Simulation summary

transition state in the aqueous cleavage of the Zr-O bond of ZrF3-OSi(OH)3 (a cluster model of a silicate of Zr) by OH⁻, 3 further explicit waters, etchant at 1 mol/L, hydrolysis; at this point: Zr-O breaks by ωB97M-V/SMD//B3LYP-D4 → Zr-O Wiberg bond order (bond to the leaving group) 0.05, intrinsic atomic orbital charge on the central Zr 1.87 e, intrinsic atomic orbital charge on the leaving O -0.93 e